Simulation summary

scandium aluminum oxide (Sc3AlO6) (R-3) by TM -> average volume per atom 11.1 A^3/atom
Sc2Ru2Al (Immm) by PET-OMat-S (machine-learned potential) -> average volume per atom 17.8 A^3/atom
CuPt4 (I4/m) by PBEsol+SOC -> D(E) averaged from about 0.4 eV below to about 0.4 eV above E_F 1.063 states/eV per atom
Li2TaNb5O16 (P1) by DFT-r2SCAN -> average volume per atom 11.5 A^3/atom
S2Se4SiSn2 (P3m1) by optB88-vdW -> average volume per atom 24.1 A^3/atom
PtNi intermetallic (R-3m), (11-20) in-plane biaxial strain of -1% by MEAM (force field) (remark: without LO-TO splitting) -> highest-frequency Γ mode without LO–TO splitting 242 1/cm
TiV5 (P-3m1) by BEEF-vdW -> average volume per atom 14.0 A^3/atom
strontium iridium platinum germanide (Sr2IrPtGe6) (Amm2) by optB88-vdW -> average volume per atom 21.6 A^3/atom
AlAs3BGa (P3m1), at 2.5 GPa by DFT-r2SCAN (remark: without LO-TO splitting) -> highest-frequency Γ mode without LO–TO splitting 647 1/cm
Mn2IrIn intermetallic (F-43m) by DFT-PBEsol (remark: not the ground state) -> average volume per atom 15.1 A^3/atom
Cl6CsInKLi (P3m1) by PBEsol+D3 (remark: doubtful: it includes the strain energy of another functional's geometry) -> ΔH_mix relative to Cs2LiInCl6 (P-3m1) and K2LiInCl6 (P-3m1) 6.441 meV atom⁻¹
Ba2AuCu (R3m) by DFT-HSE06 -> Debye temperature derived from elastic moduli 116.0 K
barium magnesium zinc germanide (Ba4MgZn3Ge4) (I-42m) by DFT-HSE06 -> calculated VBM–CBM gap 0.00 eV
niobium nickel silicide (NbNi6Si) (P-6m2) by DFT-PBEsol -> elastic stiffness c33 403.5 GPa, elastic stiffness c44 57.63 GPa, Poisson's ratio (Voigt–Reuss–Hill average) 0.341, polycrystalline longitudinal elastic wave velocity v_l 6.271 km/s, transverse acoustic velocity v_T in polycrystalline form 3.083 km/s, Debye temperature derived from elastic moduli 461.1 K
lithium strontium antimonide (Li4SrSb2) (R-3m), sheared by +4.5% between the [1-100] and [0001] axes by rev-vdW-DF2 (remark: without LO-TO splitting) -> highest-frequency Γ mode without LO–TO splitting 397 1/cm
Ag2CdGeTe4 (I-42m) by DFT-r2SCAN (remark: doubtful: the gap is so narrow that the bands may be crossed or inverted) -> calculated minimum vertical band gap 0.087 eV